Computed values

Task: estimate the PBEsol on HSE06 geometries result for an O vacancy (charge 0; 0.9 Å into the amorphous SiO2 from the SiO2/HfO2 interface nearest the channel's upper face; nearest its centre are O at 2.4 Å, Hf at 2.5 Å and O at 2.5 Å) in a stack of film of HfO₂ on SiO₂-covered Si(001) (remark: atoms' shifts narrowly missed their lab check; one small model of the interface; includes a wider rearrangement of the stack; its carriers may lie in a trap of the stack's own; atoms move off their sites; a lower structure may be missing).
Answer: initial-state O 1s binding-energy shift caused by the defect (one atom 2.4 Å from the defect's centre) 0.30 eV, initial-state Hf 4f binding-energy shift caused by the defect (one atom 2.5 Å from the defect's centre) 0.22 eV, initial-state O 1s binding-energy shift caused by the defect (one atom 2.5 Å from the defect's centre) 0.19 eV, initial-state O 1s binding-energy shift caused by the defect (one atom 2.8 Å from the defect's centre) -0.13 eV, initial-state Si 2p binding-energy shift caused by the defect (one atom 3.0 Å from the defect's centre) 0.12 eV and initial-state O 1s binding-energy shift caused by the defect (one atom 3.0 Å from the defect's centre) 0.18 eV

Task: estimate the PBEsol on HSE06 geometries result for an O vacancy with added N (charge +5; 0.9 Å into the amorphous InGaZnO4 from the interface; nearest its centre are N at 0.0 Å, O at 1.2 Å and O at 1.3 Å) in a stack of amorphous SiO2 on amorphous InGaZnO4 (remark: atoms' shifts narrowly missed their lab check; one small model of the interface; includes a wider rearrangement of the stack; an unsure alignment; atoms move off their sites).
Answer: initial-state O 1s binding-energy shift caused by the defect (one atom 3.7 Å from the defect's centre) 1.55 eV, initial-state In 3d binding-energy shift caused by the defect (one atom 3.8 Å from the defect's centre) 1.27 eV, initial-state Ga 2p binding-energy shift caused by the defect (one atom 3.8 Å from the defect's centre) 0.24 eV and initial-state O 1s binding-energy shift caused by the defect (one atom 3.8 Å from the defect's centre) 1.69 eV

Task: estimate the PBEsol on HSE06 geometries result for N on O's site with added H (charge +5; spin moment 1 μB; 3.7 Å into the amorphous InGaZnO4 from the interface; nearest its centre are O at 0.7 Å, H at 1.0 Å and N at 1.0 Å) in a stack of Al₂O₃ on InGaZnO₄ (both amorphous) (remark: atoms' shifts narrowly missed their lab check; one small model of the interface; includes a wider rearrangement of the stack; an unsure alignment; atoms move off their sites).
Answer: initial-state O 1s binding-energy shift caused by the defect (one atom 0.7 Å from the defect's centre) 2.64 eV, initial-state O 1s binding-energy shift caused by the defect (one atom 1.6 Å from the defect's centre) 2.54 eV, initial-state O 1s binding-energy shift caused by the defect (one atom 2.3 Å from the defect's centre) 1.09 eV, initial-state O 1s binding-energy shift caused by the defect (one atom 3.0 Å from the defect's centre) 0.81 eV, initial-state Zn 2p binding-energy shift caused by the defect (one atom 3.0 Å from the defect's centre) 0.68 eV and initial-state Ga 2p binding-energy shift caused by the defect (one atom 3.1 Å from the defect's centre) 0.71 eV

Q: What does PBEsol on HSE06 geometries give for an O vacancy (charge +2; 0.4 Å into the amorphous Al2O3 from the interface; nearest its centre are O at 1.8 Å, Zn at 1.9 Å and Al at 2.4 Å) in a stack of amorphous Al2O3 on amorphous In3GaZn2O8 (remark: atoms' shifts narrowly missed their lab check; one small model of the interface; includes a wider rearrangement of the stack)?
A: The initial-state O 1s binding-energy shift caused by the defect (one atom 3.2 Å from the defect's centre, the higher in value of 2 sorts there) is 0.56 eV, the initial-state In 3d binding-energy shift caused by the defect (one atom 3.3 Å from the defect's centre) is 0.23 eV, the initial-state O 1s binding-energy shift caused by the defect (mean over 2 atoms 3.3 Å from the defect's centre) is 0.10 eV and the initial-state O 1s binding-energy shift caused by the defect (one atom 3.4 Å from the defect's centre) is 0.15 eV.

Task: estimate the PBEsol on HSE06 geometries result for an O vacancy (charge +2; 1.9 Å into the amorphous ZrO2 from the interface; nearest its centre are O at 0.8 Å, Zr at 2.1 Å and Zr at 2.2 Å) in a stack of ZrO₂ on Al₂O₃ (both amorphous) (remark: atoms' shifts narrowly missed their lab check; one small model of the interface; includes a wider rearrangement of the stack; atoms move off their sites; the defect has rebonded away from its first site).
Answer: initial-state O 1s binding-energy shift caused by the defect (one atom 0.8 Å from the defect's centre) 0.56 eV, initial-state Zr 3d binding-energy shift caused by the defect (one atom 2.1 Å from the defect's centre) 0.58 eV, initial-state Zr 3d binding-energy shift caused by the defect (one atom 2.2 Å from the defect's centre) 0.49 eV, initial-state Zr 3d binding-energy shift caused by the defect (one atom 2.4 Å from the defect's centre) 0.38 eV, initial-state O 1s binding-energy shift caused by the defect (one atom 2.6 Å from the defect's centre, the lower in value of 2 sorts there) 0.34 eV and initial-state O 1s binding-energy shift caused by the defect (one atom 2.6 Å from the defect's centre, the higher in value of 2 sorts there) 0.47 eV

Task: estimate the PBEsol on r2SCAN geometries result for an O vacancy (2.1 Å into the amorphous Al2O3 from the electrode's outer plane; nearest its centre are O at 2.0 Å, Al at 2.1 Å and Ti at 2.3 Å) in a stack of TiN(001)–amorphous Al₂O₃–TiN(001) junction with O added at an areal density of 5.2 nm⁻² (remark: atoms' shifts narrowly missed their lab check; one small model of the interface; the stack has a lower, rebuilt form).
Answer: initial-state O 1s binding-energy shift caused by the defect (one atom 2.0 Å from the defect's centre) 0.43 eV, initial-state Al 2p binding-energy shift caused by the defect (one atom 2.1 Å from the defect's centre) 1.06 eV, initial-state Ti 2p binding-energy shift caused by the defect (one atom 2.3 Å from the defect's centre) -0.36 eV, initial-state N 1s binding-energy shift caused by the defect (one atom 2.9 Å from the defect's centre) 0.14 eV, initial-state O 1s binding-energy shift caused by the defect (one atom 2.9 Å from the defect's centre) 1.30 eV and initial-state N 1s binding-energy shift caused by the defect (one atom 3.0 Å from the defect's centre) 0.12 eV

Task: estimate the PBEsol on HSE06 geometries result for an O vacancy (charge +2; 0.6 Å into the amorphous SiO2 from the interface; nearest its centre are O at 1.5 Å, O at 2.0 Å and Si at 2.2 Å) in a stack of o-phase Hf₀.₅Zr₀.₅O₂(100) on an amorphous SiO₂ layer (remark: atoms' shifts narrowly missed their lab check; one small model of the interface; the alloy is an ordered stand-in; includes a wider rearrangement of the stack; atoms move off their sites).
Answer: initial-state O 1s binding-energy shift caused by the defect (one atom 2.7 Å from the defect's centre) 0.55 eV, initial-state Si 2p binding-energy shift caused by the defect (one atom 2.7 Å from the defect's centre) 0.23 eV, initial-state O 1s binding-energy shift caused by the defect (one atom 3.0 Å from the defect's centre) 0.18 eV, initial-state O 1s binding-energy shift caused by the defect (one atom 3.1 Å from the defect's centre) 0.47 eV, initial-state Si 2p binding-energy shift caused by the defect (one atom 3.2 Å from the defect's centre) 0.21 eV and initial-state O 1s binding-energy shift caused by the defect (one atom 3.3 Å from the defect's centre, the lower in value of 2 sorts there) 0.10 eV

Task: estimate the PBEsol on HSE06 geometries result for a Si dangling bond (backed by two O and one Si) with added F (charge 0; 1.6 Å into the amorphous SiO2 from the interface; nearest its centre are F at 0.8 Å, Si at 0.8 Å and O at 2.0 Å) in a stack of SiO₂ film on the Si(111) substrate (remark: atoms' shifts narrowly missed their lab check; one small model of the interface).
Answer: initial-state O 1s binding-energy shift caused by the defect (one atom 4.2 Å from the defect's centre) 0.07 eV, initial-state Si 2p binding-energy shift caused by the defect (one atom 4.5 Å from the defect's centre) 0.05 eV and initial-state O 1s binding-energy shift caused by the defect (one atom 4.5 Å from the defect's centre) 0.04 eV

Q: What does PBEsol on HSE06 geometries give for interstitial H (charge +1; 0.9 Å into the amorphous InGa3Zn2O8 from the interface; nearest its centre are H at 0.0 Å, O at 1.0 Å and O at 1.6 Å) in a stack of HfO₂ on InGa₃Zn₂O₈ (both amorphous) (remark: atoms' shifts narrowly missed their lab check; one small model of the interface)?
A: The initial-state O 1s binding-energy shift caused by the defect (one atom 1.0 Å from the defect's centre) is 0.75 eV, the initial-state O 1s binding-energy shift caused by the defect (one atom 1.6 Å from the defect's centre) is 0.34 eV, the initial-state In 3d binding-energy shift caused by the defect (one atom 2.3 Å from the defect's centre) is 0.42 eV, the initial-state O 1s binding-energy shift caused by the defect (one atom 2.4 Å from the defect's centre) is 0.14 eV, the initial-state Hf 4f binding-energy shift caused by the defect (one atom 2.6 Å from the defect's centre) is 0.12 eV and the initial-state O 1s binding-energy shift caused by the defect (one atom 2.6 Å from the defect's centre) is 0.08 eV.

Task: estimate the PBEsol on HSE06 geometries result for an O vacancy with added S (charge +6; 0.9 Å into the amorphous Al2O3 from the interface; nearest its centre are S at 0.0 Å, O at 1.5 Å and O at 1.5 Å) in a stack of Al₂O₃ on InGaZn₄O₇ (both amorphous) (remark: atoms' shifts narrowly missed their lab check; one small model of the interface; includes a wider rearrangement of the stack; an unsure alignment; atoms move off their sites; the passivant doesn't stay bonded at the defect).
Answer: initial-state O 1s binding-energy shift caused by the defect (one atom 1.5 Å from the defect's centre, the lower in value of 2 sorts there) 1.72 eV, initial-state O 1s binding-energy shift caused by the defect (one atom 1.5 Å from the defect's centre, the higher in value of 2 sorts there) 3.77 eV, initial-state O 1s binding-energy shift caused by the defect (one atom 1.6 Å from the defect's centre) 3.02 eV, initial-state Zn 2p binding-energy shift caused by the defect (one atom 2.8 Å from the defect's centre) 1.69 eV, initial-state Al 2p binding-energy shift caused by the defect (one atom 2.9 Å from the defect's centre) 1.72 eV and initial-state O 1s binding-energy shift caused by the defect (one atom 3.0 Å from the defect's centre, the 3rd highest in value of 3 sorts there) 0.74 eV

Task: estimate the PBEsol on r2SCAN geometries result for N on O's site (1.7 Å into the monoclinic HfO2(010) from the electrode's outer plane; nearest its centre are N at 0.0 Å, Mo at 1.9 Å and Hf at 2.1 Å) in a stack of Mo(110)/monoclinic HfO₂(010)/Mo(110) with an excess of 5.6 O atoms nm⁻² (remark: atoms' shifts narrowly missed their lab check; one small model of the interface).
Answer: initial-state O 1s binding-energy shift caused by the defect (one atom 2.9 Å from the defect's centre, the lower in value of 2 sorts there) -0.07 eV, initial-state O 1s binding-energy shift caused by the defect (one atom 2.9 Å from the defect's centre, the higher in value of 2 sorts there) -0.01 eV, initial-state Mo 3d binding-energy shift caused by the defect (one atom 3.2 Å from the defect's centre) -0.05 eV, initial-state Mo 3d binding-energy shift caused by the defect (one atom 3.3 Å from the defect's centre) 0.03 eV, initial-state O 1s binding-energy shift caused by the defect (mean over 2 atoms 3.4 Å from the defect's centre) -0.01 eV and initial-state Mo 3d binding-energy shift caused by the defect (one atom 3.5 Å from the defect's centre) -0.01 eV

Q: What does PBEsol on HSE06 geometries give for an N dangling bond (backed by three Ga) (charge 0; spin moment 1 μB; 1.1 Å into the GaN from the interface at the N face (000-1) of GaN; nearest its centre are N at 0.0 Å, Ga at 1.9 Å and Ga at 1.9 Å) in a stack of GaN capped with SiO₂ on its polar surfaces (remark: atoms' shifts narrowly missed their lab check; one small model of the interface)?
A: The initial-state O 1s binding-energy shift caused by the defect (one atom 3.0 Å from the defect's centre) is -0.01 eV, the initial-state N 1s binding-energy shift caused by the defect (one atom 3.1 Å from the defect's centre) is -0.02 eV, the initial-state N 1s binding-energy shift caused by the defect (mean over 5 atoms 3.2 Å from the defect's centre) is -0.02 eV and the initial-state O 1s binding-energy shift caused by the defect (one atom 3.2 Å from the defect's centre) is -0.09 eV.

Q: What does PBEsol on HSE06 geometries give for a Si dangling bond (backed by two N and one O) with added Cl (charge 0; 2.3 Å into the amorphous Si4O5N2 from the interface; nearest its centre are Cl at 1.0 Å, Si at 1.0 Å and O at 2.0 Å) in a stack of Si4O5N2 on Si(001) (remark: atoms' shifts narrowly missed their lab check; one small model of the interface)?
A: The initial-state O 1s binding-energy shift caused by the defect (one atom 3.3 Å from the defect's centre, the lower in value of 2 sorts there) is -0.15 eV, the initial-state O 1s binding-energy shift caused by the defect (one atom 3.3 Å from the defect's centre, the higher in value of 2 sorts there) is -0.01 eV, the initial-state Si 2p binding-energy shift caused by the defect (one atom 3.4 Å from the defect's centre) is -0.02 eV, the initial-state O 1s binding-energy shift caused by the defect (one atom 3.4 Å from the defect's centre) is 0.01 eV, the initial-state Si 2p binding-energy shift caused by the defect (one atom 3.5 Å from the defect's centre) is -0.03 eV and the initial-state O 1s binding-energy shift caused by the defect (one atom 3.6 Å from the defect's centre) is -0.02 eV.

Q: What does PBEsol on HSE06 geometries give for an O vacancy with added S (charge +2; 2.6 Å into the amorphous HfO2 from the interface; nearest its centre are S at 0.0 Å, O at 1.6 Å and In at 2.7 Å) in a stack of HfO₂ on In₂O₃ (both amorphous) (remark: atoms' shifts narrowly missed their lab check; one small model of the interface; includes a wider rearrangement of the stack)?
A: The initial-state O 1s binding-energy shift caused by the defect (one atom 2.9 Å from the defect's centre, the higher in value of 2 sorts there) is 0.25 eV, the initial-state O 1s binding-energy shift caused by the defect (one atom 3.1 Å from the defect's centre, the 3rd highest in value of 3 sorts there) is -0.20 eV, the initial-state O 1s binding-energy shift caused by the defect (one atom 3.1 Å from the defect's centre, the 2nd highest in value of 3 sorts there) is 0.19 eV, the initial-state O 1s binding-energy shift caused by the defect (one atom 3.1 Å from the defect's centre, the highest in value of 3 sorts there) is 0.35 eV, the initial-state O 1s binding-energy shift caused by the defect (one atom 3.2 Å from the defect's centre, the lower in value of 2 sorts there) is 0.26 eV and the initial-state O 1s binding-energy shift caused by the defect (one atom 3.2 Å from the defect's centre, the higher in value of 2 sorts there) is 0.35 eV.

Q: What does PBEsol on HSE06 geometries give for interstitial H (charge -1; 2.8 Å into the amorphous Al2O3 from the interface at the Si face (0001) of 4H-SiC; nearest its centre are H at 0.0 Å, Al at 1.8 Å and Al at 1.8 Å) in a stack of Al2O3 on 4H-SiC(0001) (remark: atoms' shifts narrowly missed their lab check; one small model of the interface; includes a wider rearrangement of the stack; atoms move off their sites)?
A: The initial-state O 1s binding-energy shift caused by the defect (one atom 2.6 Å from the defect's centre, the higher in value of 2 sorts there) is -0.51 eV, the initial-state O 1s binding-energy shift caused by the defect (one atom 2.7 Å from the defect's centre) is 1.37 eV, the initial-state Al 2p binding-energy shift caused by the defect (one atom 3.1 Å from the defect's centre, the lower in value of 2 sorts there) is -0.93 eV, the initial-state Al 2p binding-energy shift caused by the defect (one atom 3.1 Å from the defect's centre, the higher in value of 2 sorts there) is -0.64 eV, the initial-state O 1s binding-energy shift caused by the defect (one atom 3.3 Å from the defect's centre) is -0.80 eV and the initial-state O 1s binding-energy shift caused by the defect (one atom 3.4 Å from the defect's centre) is -0.08 eV.

Q: What does PBEsol on HSE06 geometries give for interstitial H (charge -1; 2.3 Å into the amorphous SiO2 from the interface; nearest its centre are H at 0.0 Å, Si at 1.5 Å and O at 2.4 Å) in a stack of HfO₂ on SiO₂ (both amorphous) (remark: atoms' shifts narrowly missed their lab check; one small model of the interface)?
A: The initial-state O 1s binding-energy shift caused by the defect (one atom 3.3 Å from the defect's centre, the lower in value of 2 sorts there) is -0.43 eV and the initial-state O 1s binding-energy shift caused by the defect (mean over 2 atoms 3.3 Å from the defect's centre, the higher in value of 2 sorts there) is -0.16 eV.

Q: What does PBEsol on HSE06 geometries give for an O vacancy with added 2 H (charge 0; 1.3 Å into the amorphous Al2O3 from the interface; nearest its centre are H at 0.8 Å, H at 1.2 Å and Al at 1.5 Å) in a stack of Al₂O₃ on SiO₂ (both amorphous) (remark: atoms' shifts narrowly missed their lab check; one small model of the interface)?
A: The initial-state O 1s binding-energy shift caused by the defect (one atom 2.6 Å from the defect's centre, the lower in value of 2 sorts there) is 0.10 eV, the initial-state O 1s binding-energy shift caused by the defect (one atom 2.6 Å from the defect's centre, the higher in value of 2 sorts there) is 0.16 eV, the initial-state O 1s binding-energy shift caused by the defect (one atom 2.7 Å from the defect's centre) is -0.17 eV, the initial-state O 1s binding-energy shift caused by the defect (one atom 2.8 Å from the defect's centre) is -0.11 eV, the initial-state O 1s binding-energy shift caused by the defect (one atom 2.9 Å from the defect's centre) is 0.14 eV and the initial-state O 1s binding-energy shift caused by the defect (one atom 3.2 Å from the defect's centre, the lower in value of 2 sorts there) is -0.37 eV.

Task: estimate the PBEsol on HSE06+D3(BJ) geometries result for an O dangling bond (backed by two Al) (charge +1; 0.1 Å into the amorphous Al2O3 from the interface; nearest its centre are O at 0.0 Å, S at 1.5 Å and Al at 1.9 Å) in a stack of single-layer MoS₂ with an amorphous Al₂O₃ overlayer (remark: atoms' shifts narrowly missed their lab check; one small model of the interface; includes a wider rearrangement of the stack; atoms move off their sites; the defect has rebonded away from its first site).
Answer: initial-state O 1s binding-energy shift caused by the defect (one atom 0.0 Å from the defect's centre) 1.76 eV, initial-state S 2p binding-energy shift caused by the defect (one atom 1.5 Å from the defect's centre) 2.42 eV, initial-state Al 2p binding-energy shift caused by the defect (one atom 1.9 Å from the defect's centre) 0.74 eV, initial-state O 1s binding-energy shift caused by the defect (one atom 2.6 Å from the defect's centre) 0.52 eV, initial-state O 1s binding-energy shift caused by the defect (one atom 2.7 Å from the defect's centre) 0.55 eV and initial-state O 1s binding-energy shift caused by the defect (one atom 2.8 Å from the defect's centre) 0.31 eV

Task: estimate the PBEsol on HSE06 geometries result for a Si dangling bond (backed by three O) with B in place of the Si (charge 0; 4.1 Å into the amorphous SiO2 from the interface; nearest its centre are B at 0.0 Å, O at 1.4 Å and O at 1.4 Å) in a stack of SiO2 on Si0.75Ge0.25(110) strained to Si (remark: atoms' shifts narrowly missed their lab check; one small model of the interface).
Answer: initial-state O 1s binding-energy shift caused by the defect (one atom 4.0 Å from the defect's centre) -0.01 eV